According to RPBE//rev-vdW-DF2, HF adsorbed on Si-terminated IrSi(011) (axes b < a < c) (remark: the same calculation in rev-vdW-DF2 missed its lab check) has an adsorption energy (negative if bound) of -0.13 eV.

According to PBEsol, TiO<sub>2</sub> in its rutile form ((101) film strained 50% of the way to the lattice of RuO2, space group P21/c, the ideal rutile cell's axes) (remark: not checked against measurements) has a lattice constant a of 4.602 Å, a lattice constant b of 4.530 Å, a lattice constant c of 2.945 Å, a volume per formula unit of 30.70 Å³ and a largest deviation of a cell angle from 90° of 0.5 degrees.

At the rev-vdW-DF2 level, the reaction 31 NiCp2(g) + 12 SiCl4(g) + 55 H2(g) → Ni31Si12(s) + 62 CpH(g) + 48 HCl(g) (remark: this method missed its lab check, putting depositions too far uphill) shows an electronic reaction energy of -13.60 eV, a reaction free energy with each gas at 1 bar (200 °C) of -22.89 eV, a reaction free energy with each gas at 1 bar (300 °C) of -25.74 eV and a reaction free energy with each gas at 1 bar (400 °C) of -28.30 eV.

At the RPBE ΔSCF on r2SCAN+rVV10 geometries level, an N atom (in H4NSi3; bonded to 3 Si) of reacted trisilylamine (split into H4NSi3 (on Al and Ru) and 5 × H (on Ru)) on bare RuAl(110) surface (coverage 1.00 per nm²) (remark: not checked against measurements; other products may be lower) shows a core-level N 1s binding-energy shift (relative to N bonded to 3 Si in gaseous SiH3(NSi2H6), after adding the adsorbate-free surface's work function) of -2.89 eV.

At the r2SCAN+rVV10//rev-vdW-DF2 level, the reaction NH2NH* → NH2N* + H* on Mo/N-terminated β-Mo2N(001) (remark: not checked against measurements) shows a reaction energy (each species adsorbed separately) of -0.05 eV.

According to HSE06, P on Si's site next to interstitial H in Si2N2O (Cmc21) (charge +1, spin 1/2, about C1 symmetry, nucleus: O with 2 Si at 1.62 Å, 2.44 Å from the atom with the most spin) (remark: this charge is never the stable one) has a principal ¹⁷O hyperfine value (smallest in size) of -12.3 MHz, a principal ¹⁷O hyperfine value (middle in size) of -12.4 MHz, a principal ¹⁷O hyperfine value (largest in size) of -23.3 MHz and a core-polarization part of the isotropic ¹⁷O hyperfine coupling of 2.45 MHz.

According to PBE0-D3(BJ)/SMD//B3LYP-D4, the oxidative attack of aqueous HO<sub>2</sub>⁻ on the Ge–Si bond of the GeH(GeH<sub>3</sub>)<sub>2</sub>–SiH<sub>3</sub> cluster model of SiGe (3 further explicit waters, etchant at 1 mol/L, multistep oxidation) (remark: this method missed its lab check; the change with temperature is unreliable; ωB97M-V's barriers for Ge and SiGe are far above those from measured etch rates) has a log10 of the Eyring rate per bond in s⁻¹ (80 °C, 1 mol/L of etchant) of 4.0.

At the PBEsol on HSE06 geometries level, F on O's site next to a vacancy of O in alpha-Al2O3 (R-3c) (charge 0, spin 1/2, about C1 symmetry, nucleus: O with 4 Al at 1.85 to 2.01 Å, 3.06 Å from the atom with the most spin) shows an isotropic ¹⁷O hyperfine coupling a of -36.7 MHz, an axial ¹⁷O hyperfine coupling b (A∥ = a + 2b) of -5.04 MHz, a quadrupole coupling eQVzz/h of ¹⁷O of 2.32 MHz and a net spin on the atom (in its Voronoi cell) of 0.042 electrons.